First-principles data

1. La4PN2 (space group Cmcm): DFT (r2SCAN) elastic stiffness C11 140 GPa, elastic stiffness C12 52.3 GPa, elastic stiffness C13 48.9 GPa, elastic stiffness C22 129 GPa, elastic stiffness C23 63.1 GPa, elastic stiffness C33 116 GPa
2. tetragonal potassium trifluorochromate(II) (KCrF$_3$) (space group P4/mmm, no. 123): r2SCAN+U elastic stiffness C11 147 GPa, elastic stiffness C12 63.4 GPa, elastic stiffness C13 39.2 GPa, elastic stiffness C33 85.3 GPa, elastic stiffness C44 18.3 GPa, elastic stiffness C66 30.3 GPa
3. tetragonal WPd$_2$Au (space group P4/mmm, no. 123): DFT (r2SCAN) elastic stiffness C11 364 GPa, elastic stiffness C12 103 GPa, elastic stiffness C13 160 GPa, elastic stiffness C33 259 GPa, elastic stiffness C44 74.5 GPa, elastic stiffness C66 41.2 GPa
4. tetragonal Sc$_5$Co$_4$Ni (space group P4/mmm, no. 123): DFT (r2SCAN) elastic stiffness C11 197 GPa, elastic stiffness C12 58.4 GPa, elastic stiffness C13 55.8 GPa, elastic stiffness C33 195 GPa, elastic stiffness C44 58.9 GPa, elastic stiffness C66 61.3 GPa
5. monoclinic La$_5$AuS$_4$ (space group C2/m, no. 12): r2SCAN+rVV10 elastic stiffness C11 115 GPa, elastic stiffness C12 70.8 GPa, elastic stiffness C13 53.3 GPa, elastic stiffness C22 120 GPa, elastic stiffness C23 46.8 GPa, elastic stiffness C33 133 GPa
6. orthorhombic LaAu (space group Cmcm, no. 63): DFT (r2SCAN) elastic stiffness C11 90.7 GPa, elastic stiffness C12 52.4 GPa, elastic stiffness C13 57.8 GPa, elastic stiffness C22 103 GPa, elastic stiffness C23 61.4 GPa, elastic stiffness C33 101 GPa
7. Cu3TaTeS3 (space group R3m): DFT (r2SCAN) elastic stiffness C11 72.9 GPa, elastic stiffness C12 20.4 GPa, elastic stiffness C13 29.5 GPa, elastic stiffness C33 74.0 GPa, elastic stiffness C44 33.3 GPa, elastic stiffness C14 4.8 GPa
8. orthorhombic Nb$_3$V$_3$Sb$_2$ (space group Pmm2, no. 25): DFT (r2SCAN) elastic stiffness C11 364 GPa, elastic stiffness C12 100 GPa, elastic stiffness C13 95.2 GPa, elastic stiffness C22 300 GPa, elastic stiffness C23 114 GPa, elastic stiffness C33 331 GPa
9. V6O11F (space group C2): r2SCAN+U elastic stiffness C11 456 GPa, elastic stiffness C12 102 GPa, elastic stiffness C13 184 GPa, elastic stiffness C22 382 GPa, elastic stiffness C23 88.7 GPa, elastic stiffness C33 443 GPa
10. monoclinic RuAsTe (space group P2$_1$/c, no. 14): DFT (r2SCAN) elastic stiffness C44 83.8 GPa, elastic stiffness C55 72.9 GPa, elastic stiffness C66 94.8 GPa, elastic stiffness C15 9.5 GPa, elastic stiffness C25 -13.2 GPa, elastic stiffness C35 -27.7 GPa
11. orthorhombic TaNb$_2$Rh (space group Ama2, no. 40): DFT (r2SCAN) elastic stiffness C11 427 GPa, elastic stiffness C12 120 GPa, elastic stiffness C13 120 GPa, elastic stiffness C22 348 GPa, elastic stiffness C23 196 GPa, elastic stiffness C33 348 GPa
12. monoclinic EuSbO$_4$ (space group P2$_1$/c, no. 14): DFT (r2SCAN) elastic stiffness C46 -4.2 GPa
13. Ba2PtSi (space group P21/m): DFT (r2SCAN) (remark: elastically unstable) elastic stiffness C11 62.1 GPa, elastic stiffness C12 25.6 GPa, elastic stiffness C13 30.8 GPa, elastic stiffness C22 92.0 GPa, elastic stiffness C23 22.8 GPa, elastic stiffness C33 62.4 GPa
14. triclinic C$_{26}$H$_{32}$Cl$_2$N$_4$NiO$_2$ (space group P$\bar{1}$, no. 2): r2SCAN+rVV10 elastic stiffness C11 24.6 GPa, elastic stiffness C12 13.5 GPa, elastic stiffness C13 9.7 GPa, elastic stiffness C22 24.4 GPa, elastic stiffness C23 15.5 GPa, elastic stiffness C33 25.5 GPa
15. trigonal CaNbSbO$_6$ (space group P$\bar{3}$1c, no. 163): DFT (r2SCAN) elastic stiffness C11 248 GPa, elastic stiffness C12 126 GPa, elastic stiffness C13 57.7 GPa, elastic stiffness C33 108 GPa, elastic stiffness C44 43.4 GPa, elastic stiffness C15 12.1 GPa
16. hexagonal LaCu$_2$ (space group P6/mmm, no. 191): DFT (r2SCAN) elastic stiffness C11 109 GPa, elastic stiffness C12 81.2 GPa, elastic stiffness C13 51.8 GPa, elastic stiffness C33 83.6 GPa, elastic stiffness C44 17.5 GPa
17. triclinic C$_4$H$_9$N$_4$Sb (space group P$\bar{1}$, no. 2): r2SCAN+rVV10 elastic stiffness C44 8.8 GPa, elastic stiffness C55 6.2 GPa, elastic stiffness C66 10.1 GPa, elastic stiffness C14 0.6 GPa, elastic stiffness C15 0.0 GPa, elastic stiffness C16 -4.6 GPa
18. V2Te2O9 (space group Fdd2): DFT (r2SCAN) elastic stiffness C11 75.7 GPa, elastic stiffness C12 14.9 GPa, elastic stiffness C13 27.9 GPa, elastic stiffness C22 75.8 GPa, elastic stiffness C23 15.3 GPa, elastic stiffness C33 90.4 GPa
19. hexagonal BaAg$_2$Al$_3$ (space group P6/mmm, no. 191): DFT (r2SCAN) elastic stiffness C11 112 GPa, elastic stiffness C12 42.8 GPa, elastic stiffness C13 42.3 GPa, elastic stiffness C33 136 GPa, elastic stiffness C44 47.9 GPa
20. ScRh3Al2 (space group P-3m1): DFT (r2SCAN) elastic stiffness C11 322 GPa, elastic stiffness C12 124 GPa, elastic stiffness C13 123 GPa, elastic stiffness C33 319 GPa, elastic stiffness C44 102 GPa, elastic stiffness C14 -3.1 GPa
21. C20H22CdN8O6 (space group P-1): r2SCAN+rVV10 elastic stiffness C45 0.0 GPa, elastic stiffness C46 -1.9 GPa, elastic stiffness C56 -0.7 GPa
22. monoclinic SrAu$_4$ (space group C2/m, no. 12): DFT (r2SCAN) elastic stiffness C11 97.5 GPa, elastic stiffness C12 55.3 GPa, elastic stiffness C13 61.4 GPa, elastic stiffness C22 128 GPa, elastic stiffness C23 80.9 GPa, elastic stiffness C33 132 GPa
23. tetragonal NOClF$_4$ (space group I4cm, no. 108): r2SCAN+rVV10 elastic stiffness C11 42.4 GPa, elastic stiffness C12 34.0 GPa, elastic stiffness C13 18.9 GPa, elastic stiffness C33 24.9 GPa, elastic stiffness C44 8.0 GPa, elastic stiffness C66 12.1 GPa
24. Hf4RhAg (space group P4/mmm): DFT (r2SCAN) elastic stiffness C11 216 GPa, elastic stiffness C12 95.6 GPa, elastic stiffness C13 108 GPa, elastic stiffness C33 174 GPa, elastic stiffness C44 76.5 GPa, elastic stiffness C66 59.6 GPa